First-principles data

## BaCr5Se8 (space group C2/m)
r²SCAN results
log moment slope with log volume: 0.35
hydrostatic bulk modulus: 60.7 GPa

## VFeCoBe (space group F-43m)
r2SCAN shifted to the HSE06 gap results
direct absorption at 589 nm: 47 per μm
efficiency of an ideal solar cell 0.5 μm thick by direct absorption: 33.2 %

## BaScV2O8 (space group P-3m1)
r²SCAN results
calculated whole band gap of the insulating spin: 4.11 eV

## C10H14B2CdCl4N2O4 (space group P-1)
r2SCAN+rVV10 shifted to the HSE06 gap results
refractive index at 589 nm (at 18° from a): 1.62
refractive index at 589 nm (at 26° from c): 1.86
refractive index at 589 nm (at 32° from b): 1.89